DFT results

| Compound | Space group | System | Method | Remark | Result |
|---|---|---|---|---|---|
| adsorbed SiICH3 on ZrSi2(021) (axes c < a < b) with Si termination | - | - | RPBE//rev-vdW-DF2 | the same calculation in rev-vdW-DF2 missed its lab check | formation energy w.r.t. CH4(g) + SiH4(g) + HI(g) + H2(g) -0.72 eV |
| C2H5 adsorbed on Ir(111) precovered with 1.9 hfac per nm² | - | 1.61 nm² cell, hfac: hexafluoroacetylacetonate | RPBE//rev-vdW-DF2 | the same calculation in rev-vdW-DF2 missed its lab check on clean surfaces | ΔEf [CH4(g)/H2(g) reference] 1.92 eV |
| adsorbed COOH on Ru(0001) with preadsorbed CH3 at 5.9 per nm² | - | simulation cell of 1.02 nm² in the surface plane | r²SCAN+rVV10//rev-vdW-DF2 | the same calculation in rev-vdW-DF2 missed its lab check on clean surfaces | formation energy (gas-phase references: H2O, CH4, H2) 1.15 eV; ΔΔE_ads vs. clean surface (positive = weaker binding) 0.05 eV |
| cyclo[CH(SiI2)CHCHCHCH] adsorbed on Mo/Si-terminated tetragonal MoSi2(110) | - | - | rev-vdW-DF2 | this method missed its lab check; some starts fell apart, so it may be short-lived | formation energy w.r.t. HI(g) + SiH4(g) + CH4(g) + H2(g) 1.06 eV |
| interstitial O near the interface of ZrO2/SiO2 on Si(001) | - | 0.2 Å into the amorphous SiO2 from interface 3, the second interface of SiO2 with ZrO2, bonded to 1 O + 2 Zr at charge 0, bonded to 2 Zr at charge -2, Fermi level at the VBM of Si, against O2 molecules | DFT (r2SCAN) | one site in one model; not checked against measurements | defect formation energy E_f for q = 0 0.86 eV |
| Ga_Hf near the a-HfO2/a-InGa3Zn2O8 interface | - | 1.7 Å into the amorphous HfO2 from interface 1, at a site bonded to 5 O, Fermi level at the VBM of amorphous InGa3Zn2O8, against α-Ga and hcp Hf | DFT (r2SCAN) | one site in one model; not checked against measurements | defect formation energy E_f for q = -1 7.20 eV |
| SiH2Cl adsorbed on Si-terminated MnP-type RhSi(011) (axes b < a < c) precovered with 4.4 CH2CHCH2 per nm² | - | simulation cell of 1.58 nm² in the surface plane | RPBE//rev-vdW-DF2 | the same calculation in rev-vdW-DF2 missed its lab check on clean surfaces; the layer rearranges into a higher form than its reference, and a lower one may exist | formation energy (gas-phase references: SiH4, HCl, H2) -0.33 eV |
| adsorbed OH on Mo(321) with preadsorbed C6H6 at 1.2 per nm² | - | simulation cell of 1.67 nm² in the surface plane | RPBE//rev-vdW-DF2 | the same calculation in rev-vdW-DF2 missed its lab check on clean surfaces | ΔEf [H2O(g)/H2(g) reference] -1.30 eV |
| SiI2CH2CHCH2(ads) on CoSi2(110) with Co/Si termination | - | - | RPBE//rev-vdW-DF2 | the same calculation in rev-vdW-DF2 missed its lab check; some starts fell apart, so it may be short-lived | formation energy w.r.t. CH4(g) + SiH4(g) + HI(g) + H2(g) 1.12 eV |
| interstitial O atom in the vicinity of the a-HfO2/a-In2O3 interface | - | 2.3 Å deep in amorphous In2O3 measured from interface 2, +2 state with 1 In and 1 O neighbours, -2 state with 3 In neighbours, EF = E_VBM of a-In2O3, relative to free O2 molecules | HISS | one site in one model; the defect moves or rebonds away from this site; not converged with the cell's size; its depth differs with its charge; not checked against measurements | defect formation energy E_f for q = -1 3.92 eV; defect formation energy E_f for q = -2 6.02 eV |
| O vacancy near the interface of HfO2/SiO2 on Si(001) (model 2) | - | 0.1 Å into the amorphous SiO2 from interface 3, the second interface of SiO2 with HfO2, at a site bonded to 1 Hf + 1 Si, Fermi level at the VBM of Si, against O2 molecules | DFT (r2SCAN) | one site in one model; not checked against measurements | defect formation energy E_f for q = 0 5.91 eV |
| O adatom on the Rh(211) surface with an initial CHC areal density of 3.7 nm⁻² | - | simulation cell of 1.07 nm² in the surface plane | RPBE//rev-vdW-DF2 | the same calculation in rev-vdW-DF2 missed its lab check on clean surfaces | ΔEf [H2O(g)/H2(g) reference] 0.84 eV; ΔΔE_ads vs. clean surface (positive = weaker binding) 0.47 eV |
| an interstitial O2 molecule in amorphous In-Ga oxide (In:Ga = 1:5) | - | at a site beside a void where it rests at charge 0 as a triplet O2 molecule, with O bonded to no metal, and O bonded to no metal, Fermi level at the conduction band minimum, against O2 gas | HSE06 (relaxed in HSE06) | a learned potential made the glass; not checked against measurements, and a related check on crystals missed; without dispersion; one site in one model | E^f (q = 0) 0.63 eV; E^f (q = -1) -0.59 eV; E^f (q = -2) -1.28 eV |
| AlRh | Pm-3m, No. 221 | neutral V(Al), chemical-potential range limited by precipitation of the pure elements or by vacancies forming spontaneously, without other compounds as competing phases | optB86b-vdW on r²SCAN geometries | not checked against measurements | formation energy under Rh-rich conditions 0.00 eV; formation energy under Al-rich conditions 1.73 eV |
| interstitial O atom in the vicinity of the a-Al2O3/a-SiO2 interface | - | 4.7 Å deep in amorphous Al2O3 measured from interface 1, +1 state with 2 Al and 1 O neighbours, -2 state with 3 Al neighbours, EF = E_VBM of a-Al2O3, relative to free O2 molecules | hybrid DFT (HSE06) | one site in one model; includes a wider rearrangement of the stack; not checked against measurements | defect formation energy E_f for q = 0 0.51 eV |
| CH3C(CH2)NCHCHN adsorbed on the Al-terminated NiAl(100) surface | - | - | optB88-vdW//rev-vdW-DF2 | the same calculation in rev-vdW-DF2 missed its lab check | formation energy (gas-phase references: CH4, NH3, H2) 2.83 eV |
| Sn_Zn near the a-Al2O3/a-InGaZn4O7 interface | - | 0.3 Å into the amorphous Al2O3 from interface 2, at a site bonded to 3 O, Fermi level at the VBM of amorphous InGaZn4O7, against grey Sn and hcp Zn | DFT (r2SCAN) | one site in one model; not checked against measurements | defect formation energy E_f for q = +2 -1.69 eV; defect formation energy E_f for q = +1 -0.56 eV; defect formation energy E_f for q = 0 0.33 eV |
| O atom in an interstitial position near the boundary between orthorhombic Hf0.5Zr0.5O2(100) and amorphous SiO2 | - | 0.4 Å into the orthorhombic Hf0.5Zr0.5O2 from interface 1, bonded to 1 Hf + 2 O at charge +2, bonded to 1 Hf + 1 Si + 1 Zr at charge -2, Fermi level at the VBM of orthorhombic Hf0.5Zr0.5O2, against O2 molecules | hybrid DFT (HSE06) | one site in one model; the defect moves or rebonds away from this site; not checked against measurements | defect formation energy E_f for q = 0 1.18 eV; defect formation energy E_f for q = -1 3.75 eV; defect formation energy E_f for q = -2 5.30 eV |
| V_O near the SiO2/4H-SiC(1-100) interface | - | 4.4 Å into the amorphous SiO2 from interface 1, at a site bonded to 2 Si, Fermi level at the VBM of 4H-SiC, against O2 molecules | DFT (r2SCAN) | one site in one model; not checked against measurements | defect formation energy E_f for q = +2 4.83 eV; defect formation energy E_f for q = +1 5.48 eV; defect formation energy E_f for q = 0 5.16 eV |
| iPr-amd adsorbed on Al/Cu-terminated θ-CuAl2(101) | - | iPr-amd: N,N'-diisopropylacetamidinate | rev-vdW-DF2 | this method missed its lab check | formation energy (gas-phase references: CH4, NH3, H2) 5.11 eV |
| N(CH3)2-precovered (3.9 nm⁻²), Si-terminated NbSi2(10-12) with adsorbed SiH3 | - | simulation cell of 1.53 nm² in the surface plane | RPBE//rev-vdW-DF2 | the same calculation in rev-vdW-DF2 missed its lab check on clean surfaces | ΔEf [SiH4(g)/H2(g) reference] 0.44 eV; ΔΔE_ads vs. clean surface (positive = weaker binding) 0.84 eV |
| SiCl on Si-terminated TaSi2(10-12) with 11.8 preadsorbed Si atoms per nm² | - | simulation cell of 1.53 nm² in the surface plane | r²SCAN+rVV10//rev-vdW-DF2 | the same calculation in rev-vdW-DF2 missed its lab check on clean surfaces; the surface itself rearranges; the layer rearranges into a higher form than its reference, and a lower one may exist | formation energy (gas-phase references: SiH4, HCl, H2) -1.38 eV; ΔΔE_ads vs. clean surface (positive = weaker binding) 0.22 eV |
| vacant O site near the interface of (001)-oriented monoclinic ZrO2 on amorphous SiO2 | - | 0.8 Å into the monoclinic ZrO2 from interface 2, at a site bonded to 2 Zr, Fermi level at the VBM of monoclinic ZrO2, against O2 molecules | hybrid DFT (HSE06) | one site in one model; not checked against measurements | defect formation energy E_f for q = +2 -1.75 eV; defect formation energy E_f for q = +1 2.03 eV; defect formation energy E_f for q = 0 6.41 eV; defect formation energy E_f for q = -1 11.48 eV |
| H interstitial at SiO2/polar GaN interfaces | - | 1.6 Å into the amorphous SiO2 from interface 1, the Ga face, (0001), of GaN against SiO2, bonded to 1 O at charge +1, bonded to 1 Ga at charge -1, Fermi level at the VBM of GaN, against H2 molecules | HISS | one site in one model; not checked against measurements | defect formation energy E_f for q = +1 -3.01 eV; defect formation energy E_f for q = -1 2.79 eV |
| H interstitial near the interface between Al2O3 and In-terminated InAs(001) | - | 2.1 Å into the InAs from interface 2, the lower cation-terminated (001) face of InAs against Al2O3, bonded to 1 As at charge +1, bonded to 1 In at charge -1, Fermi level at the VBM of InAs, against H2 molecules | HISS | one site in one model; includes a wider rearrangement of the stack; a charge may be bound only by the small cell; not checked against measurements | defect formation energy E_f for q = 0 0.82 eV |
| a-InGaZnO4:O_i | - | at a site where it rests at charge 0 as a peroxide ion, with O bonded to Ga at 2.04 Å, Zn at 2.16 Å, In at 2.27 Å, and O bonded to Ga at 2.06 Å, Ga at 2.15 Å, In at 2.42 Å, Fermi level at the conduction band minimum, against ½O2 | DFT (r2SCAN) | a learned potential made the glass; not checked against measurements, and a related check on crystals missed; one site in one model; includes a lasting rearrangement of the glass | E^f (q = -2) -1.09 eV |
| CH3CCHCCH2 adsorbed on Al-terminated Ni2Al3(10-11) | - | - | r²SCAN+rVV10//rev-vdW-DF2 | the same calculation in rev-vdW-DF2 missed its lab check | ΔEf [CH4(g)/H2(g) reference] 4.83 eV |
| CH3C(CH)CH2 adsorbate on Al/Cu-terminated η2-CuAl(001) slab (axes b < c < a) | - | - | optB88-vdW//rev-vdW-DF2 | the same calculation in rev-vdW-DF2 missed its lab check | ΔEf [CH4(g)/H2(g) reference] 2.81 eV |